DFT results

[DFT-HSE06] O vacancy with added Cl near the interface of monoclinic HfO2(001) on amorphous SiO2, located in the monoclinic-phase HfO2, 0.7 Å off interface #1 (remark: one site in one model; the defect moves or rebonds away from this site; this method missed its lab check): E(+1/0) − Ev, m-HfO2 = 5.21 eV